First-principles data

crystal & space group & case & method & remark & result \\
\hline
bixbyite indium(III) oxide & - & vacancy–Zn complex (V_In–Zn_In), charge -1, spin 1/2, on the In site with 6 O at a mean 2.18 Å and the In site with 6 O at a mean 2.19 Å, about C1 symmetry, nucleus: In with 6 O at 2.14 to 2.35 Å, 3.21 Å from the atom with the most spin & HSE06 & - & indium-115 quadrupole coupling constant eQV_zz/h 179 MHz; asymmetry parameter η 0.45; net spin within the atom's Voronoi cell -0.002 electrons; l = 0 projected spin population in the atom's PAW sphere -0.001 electrons; N_p↑ − N_p↓ in the atom's PAW sphere -0.002 electrons \\
monoclinic IGZO & P2/m & vacancy–W complex (V_In–W_In), Ga and Zn ordered in rows, charge +1, spin 1/2, on the In site with 6 O at a mean 2.19 Å and the In site with 6 O at a mean 2.19 Å, about C1 symmetry, nucleus: In with 6 O at 2.14 to 2.22 Å, 5.06 Å from the atom with the most spin & r²SCAN on HSE06 geometries & the sign means little, as η is near 1 & indium-115 quadrupole coupling constant eQV_zz/h 148 MHz \\